Calculated properties

the study of adsorption in HSE06 (starting from r2SCAN's structures) predicts that the (010) surface plane of SrIrIn2 (space group Cmcm, #63) (slab: large) has an adsorption energy of N by HSE06 of 0.87 eV, an adsorption energy of O by HSE06 of -0.61 eV and an adsorption energy of N less that of O by HSE06 of 1.48 eV.